First-principles data

compound & symmetry & functional & result \\
\hline
Ag$_2$GeTeS$_2$ & Imm2, no. 44 & r2SCAN meta-GGA & shear elastic modulus 14 GPa; modulus of elasticity 38 GPa \\
1T-zirconium(IV) telluride & - & r2SCAN+rVV10 & cell volume per atom 31.1 Å3/atom \\
InAu$_3$Ag & P2$_1$/m, no. 11 & r2SCAN meta-GGA & cell volume per atom 18.2 Å3/atom \\
TaLaCa$_2$O$_6$ & Pc, no. 7 & r2SCAN meta-GGA & bulk modulus B 140 GPa \\